Simulation summary

With r²SCAN+rVV10//rev-vdW-DF2, we obtain for SiH₃Cl(ads) → SiH₃(ads) + Cl(ads) on tetragonal MoSi₂(112) (Si termination, Cl precoverage 8.1 nm⁻²) (lateral cell area: 1.24 nm²) (remark: the same calculation in rev-vdW-DF2 missed its lab check on clean surfaces' barriers; the layer has a lower arrangement that the search missed; the surface itself rearranges; may include a further rebuilding of the surface) an apparent activation energy relative to the gas-phase reactant of 2.27 eV and a TS energy shift, covered minus clean surface, gas-referenced of 2.21 eV.
With HSE06 on r²SCAN geometries, we obtain for an O atom (bonded to 1 In and 2 Zn; 3.53 Å from the defect) at an O vacancy (charge 0; the missing O was bonded to 2 In, 1 Ga and 1 Zn; nearest metals Ga at 1.6 Å, In at 1.9 Å, Zn at 2.3 Å, In at 2.7 Å and Ga at 3.0 Å) in amorphous In-Ga-Zn oxide (In:Ga:Zn = 1:1:2) (remark: such values missed their lab check; a learned potential made the glass; includes a lasting rearrangement of the glass) a ¹⁷O QCC (C_Q) of 4.59 MHz.
Calculations on antipolar orthorhombic (Pbca) ZrO2 with Al on 6.25% of the cation sites and W on 3.12% of the cation sites (stress-free, one quasi-random Zr29Al2WO64 cell) with r2SCAN (remark: not checked against measurements) yield a minimum pseudocubic lattice parameter of 5.014 angstrom, an intermediate pseudocubic lattice parameter of 5.079 angstrom and a long-axis lattice parameter of the pseudocubic cell of 5.237 angstrom.
Calculations on the S vacancy (V_S) in zincblende ZnS (net spin moment: 1 μB for charge +1, 0 μB for charge 0) with DD-r²SCAN (remark: one charge is never the lowest (negative U); such values missed their lab check) yield a vertical photoluminescence energy for electron capture at charge +1 of 1.09 eV, a Franck-Condon photoionization energy for electron release from charge 0 of 3.76 eV, a vertical emission energy for radiative hole capture at charge state 0 of 0.17 eV and a vertical hole photoionization energy of the defect in charge state +1 of 2.85 eV.
Calculations on an O atom (bonded to 3 In; 3.49 Å from the defect) at an O vacancy holding one H (charge -1; as H on metal; the missing O was bonded to 4 In; nearest metals In at 2.2 Å, In at 2.3 Å, In at 2.5 Å, In at 2.6 Å and Ga at 3.5 Å) in a-InGaZnO (In:Ga:Zn = 3:1:1) with HSE06 on r²SCAN geometries (remark: such values missed their lab check; a learned potential made the glass; it may ionize in a larger cell; metals trap two of the electrons, and in HSE06 such forms are almost never as stable as charge +1) yield a ¹⁷O QCC (C_Q) of 5.98 MHz.
Calculations on the reaction Ti-O + HCl → Ti-Cl + H-O of one molecule with one Ti-O bond in SrTiO₃ (amorphous) (for one 2.12 Å bond taken as typical, with O (coordinated to 2 Ti and 2 Sr, at 97°, 100° and 134° to the bond) displaced from the attacked Ti (5-fold coordinated by O)) with rev-vdW-DF2 on r²SCAN+rVV10 geometries (remark: the same calculation in r2SCAN+rVV10 missed its lab check on reaction energies; a learned potential made the glass; other bonds change too; the search is unsure in glasses with a metal; the molecule falls apart with no barrier) yield an overall reaction energy from the free gas molecule and guest-free glass to the product (negative if downhill) of 0.01 eV.
With PBE0-D3(BJ)//ωB97X-D3(BJ), we obtain for gas-phase ligand exchange between GeH(CH₃)₃ and Al(CH₃)₃ to form Ge(CH₃)₄ and AlH(CH₃)₂ (remark: not checked against measurements) an activation enthalpy ΔH‡ at 298 K for the singlet pathway from isolated reactants of 84.6 kJ/mol.
Calculations on the etch step (*O)SiF3 + FNO(g) → *ONO + SiF4(g) (FNO breaking the last Si-O back bond; once the site has reacted with 1 HF) on (0001)-oriented α-quartz (SiO₂) with 9.7 × 10¹⁴ geminal surface hydroxyls per cm² (1.44 nm² slab model) with transition-state theory on rev-vdW-DF2//r²SCAN+rVV10 (remark: r2SCAN+rVV10 missed its lab check on barriers; a lower path may exist) yield a base-10 logarithm of the reaction rate in s⁻¹ per unoccupied site, starting from the gaseous reactant at 1 Torr and 25 °C of -12.1, a base-10 logarithm of the reaction rate in s⁻¹ per unoccupied site, starting from the gaseous reactant at 1 Torr and 250 °C of -6.7 and a base-10 logarithm of the reaction rate in s⁻¹ per unoccupied site, starting from the gaseous reactant at 1 Torr and 600 °C of -3.7.